Computed values

optB86b-vdW predicts that a 180°-twisted PtSe2 bilayer with AbC AcB stacking (strain: +2% biaxial, stacking order: bottom → top, anions: uppercase) (remark: not checked against measurements) has a potential step ΔV (upper minus lower vacuum) of 83.8 mV, a rigid-layer shear mode frequency of 18.5 1/cm, an interlayer breathing mode frequency in the rigid-layer approximation of 29.2 1/cm and an interlayer electrostatic potential difference (top minus bottom, averaged over each layer's atoms) of 70.5 mV.

r2SCAN+rVV10 predicts that the reaction O-Hf(C5H5)(NMe2)2* + H → O-Hf(C5H5)(NMe2)* + HNMe2 (ligand's removal by a hydrogen atom; following O-H* + HfCp(NMe2)3 → O-Hf(C5H5)(NMe2)2* + HNMe2; the grafted Hf is bonded to one O of the surface) on OH-terminated α-cristobalite SiO2(101), 4.9 single SiOH/nm² (1.63 nm² slab cell) has a TS distance between the H and N atoms that become bonded of 1.36 Å, a TS bond length of the Hf–N bond that is cleaved of 2.18 Å and a lower bound on ν‡ (imaginary mode, absolute value) of 1088 1/cm.

rev-vdW-DF2//r2SCAN+rVV10 gives the reaction PhSH → S* + C6H5* + H* (in which further bonds part too; PhSH = benzenethiol) on Mo (110), bare (lateral cell area: 1.12 nm²) (remark: r2SCAN+rVV10 missed its lab check on barriers) an activation barrier from the adsorbed state of 0.44 eV and an apparent activation energy relative to the separated reactants of -3.00 eV.

harmonic transition-state theory on rev-vdW-DF2 gives the elementary step CH3N(CH3)CHC* → N(CH3)2* + CHC* on NiAl(110) with mixed Al/Ni termination (remark: this method missed its lab check on barriers) a log10(k1/s⁻¹), forward step, T = 200 °C of 2.5, a log10(k1/s⁻¹), forward step, T = 300 °C of 4.6, a log10(k1/s⁻¹), forward step, T = 400 °C of 6.0 and a log10 kb (s⁻¹ per site, unit coverages) at 300 °C of 7.7.

r2SCAN meta-GGA gives layered hexagonal (held flat) Al0.75Sc0.25N with Zn on 12.5% of the cation sites and compensating vacancies on 4.17% of the N sites (stress-free, one quasi-random Al30Sc12Zn6N46 cell) (remark: not checked against measurements) a lattice parameter a of 3.426 Å and a c of 4.297 Å.

PBEsol ΔSCF on r2SCAN+rVV10 geometries gives a Mo atom (bonded to 6 C) of intact adsorbed Mo(CO)6 on bare amorphous InGaZnO4 (coverage 0.86 per nm²) (remark: not checked against measurements; one small patch, and a learned potential made the glass; less sure for a transition metal in a compound) a core-level Mo 3d5/2 binding-energy shift (relative to Mo bonded to 6 C in gaseous hexacarbonylmolybdenum) of -0.29 eV.

harmonic transition-state theory on r2SCAN+rVV10//rev-vdW-DF2 gives the reaction NH* + O* → OH* + N* on Ir(211) (remark: the same calculation in rev-vdW-DF2 missed its lab check on barriers) a log10 of the forward rate coefficient in s⁻¹ per surface site at 200 °C, for unit coverages of the reactants of 2.3, a log10 of the forward rate coefficient in s⁻¹ per surface site at 300 °C, for unit coverages of the reactants of 4.0, a log10 of the forward rate coefficient in s⁻¹ per surface site at 400 °C, for unit coverages of the reactants of 5.3 and a log10 kb (s⁻¹ per site, unit coverages) at 300 °C of 4.8.

RPA+rSE@PBEsol//r2SCAN+rVV10 predicts that AlMe3 adsorbed on amorphous Al2O3 with 7.2 F per nm² (molecular adsorption, coverage 0.90 nm⁻²) (remark: not checked against measurements; partly dissociated, with a bond stretched by over 18%; one small patch, and a learned potential made the glass; counts from the monomer, though the vapour can be largely dimers; the surface is metastable, as it has a lower form; at best metastable, as a reacted form is lower in r2SCAN+rVV10; a bond of the surface opens) has an E_ads (negative for stable adsorption) of -1.33 eV.

HSE06 hybrid DFT predicts that Mn on Si's site in diamond cubic Si (space group Fd-3m) (in its lowest form at each charge) has a relaxation volume in charge state 0 of 5.6 Å3, a lower bound over defect orientations of the formation energy change per unit tensile biaxial strain in the (001) plane, defect charge 0 of -87 meV/%, a maximum dE_f/dε over defect orientations for biaxial tensile strain in the (001) plane, charge state 0 of 45 meV/%, a lowest slope of formation energy vs. tensile strain among defect orientations, uniaxial stress along [110], charge 0 of -41 meV/% and a strain derivative of the defect formation energy for uniaxial stress along [110] (tensile strain positive), charge state 0, maximum over defect orientations of 21 meV/%.

LC-ωPBE-D3(BJ)/SMD//B3LYP-D4 predicts that the combined attack of HF and H3O⁺ on an In(OH)F(H2O)-NHIn(OH)2(H2O) cluster representing InN with In–N bond rupture in aqueous medium (3 more waters included explicitly, 1 mol dm⁻³ etchant with its components already associated, metal first takes up the new ligand) (remark: this method missed its lab check; the metal has fewer neighbors than in many solids, so may react far more easily than its film; the metal may hold too few waters; ωB97M-V's barriers on metals are below measured ones; forms with a further bridge, which can be much lower, were left out) has a Gibbs energy of activation at 25 °C taken as the largest increase from the reactants or any preceding minimum of 82.9 kJ mol⁻¹ and a log10(k_Eyring/s⁻¹) per bond at 25 °C with 1 mol/L pre-associated etchant of -1.7.

rev-vdW-DF2 predicts that the CH3NC(CH3)O + O → CH3C(O)NCH2 + OH reaction with all species adsorbed on Ru(10-15) has a length of the breaking C-H bond in the transition state of 1.53 Å, a H–O distance in the transition state, forming bond of 1.14 Å, a modulus of the imaginary harmonic frequency of the transition structure on a rigid slab of 942 1/cm, a net charge on the adsorbate at the saddle point (Bader partitioning) of -1.24 e and an E_ZPE(TS) − E_ZPE(IS) of -0.17 eV.

r2SCAN meta-GGA predicts that a Zn atom (bonded to 5 O at 1.85 to 2.49 Å) in amorphous oxide with a metal composition of In:Ga:Zn = 2:1:1 (melt-quench model no. 7, without defects) (remark: such values missed their lab check; a learned potential made the glass) has a ⁶⁷Zn quadrupolar coupling constant C_Q of -36.3 MHz and an asymmetry ηQ of the quadrupole coupling tensor of 0.59.

scalar-relativistic LDA gives the lithium–rhodium neutral-atom pair in isolation (state: lowest found, energy reference: free atoms) (remark: not checked against measurements) a two-body interaction energy at 0.35 Å separation of 804.4 eV, a two-body interaction energy at 0.4 Å separation of 563.1 eV, a two-body interaction energy at 0.45 Å separation of 402.0 eV, a two-body interaction energy at 0.5 Å separation of 292.7 eV, a two-body interaction energy at 0.6 Å separation of 163.6 eV and a two-body interaction energy at 0.7 Å separation of 95.81 eV.

r2SCAN meta-GGA predicts that interstitial Pt diffusion in gallium nitride (path: the lowest for long-range travel within one plane, charge 0) (remark: not checked against measurements) has an activation energy for migration under hydrostatic strain, volume change -1.5% of 1.185 eV, an activation energy for migration under hydrostatic strain, volume change +1.5% of 1.147 eV, an activation energy for migration under -2% biaxial strain in the (001) plane of 1.246 eV, an activation energy for migration under +2% biaxial strain in the (001) plane of 1.033 eV, an Em under [100] uniaxial stress at -1% strain (most favourable orientation) of 1.158 eV and an Em under [100] uniaxial stress at +1% strain (most favourable orientation) of 1.138 eV.

r2SCAN+rVV10 on rev-vdW-DF2 geometries predicts that an ordered monolayer of the thiol C2H6S (R-SH → RS* + ½ H2, R = ethyl) on bare (111)-oriented gold surface (packing density 5.49 molecules/nm², 2 per supercell) (remark: this kind of calculation missed its lab check; without the metal adatoms that real thiolates bind; such changes were mostly too negative; without the herringbone reconstruction) has a work function change upon coating of -1.42 eV.

B2GP-PLYP-D3(BJ)//ωB97X-D3(BJ) predicts that gaseous AlH2(NEt2) (name: (diethylamido)dihydridoaluminium) has a vertical ionization energy of 8.36 eV.